Computed values

crystal & case & method & B–F separation for the bond created by the reaction [Å] & Mayer bond order for the boron–fluorine bond established in the course of the reaction \\
\hline
transition state of the gas-phase ligand metathesis of ReF₆ with BCl₃ yielding ReClF₅ and BCl₂F & doublet path, step 1 of 2 & ωB97X-D3(BJ) & 1.86 & 0.35 \\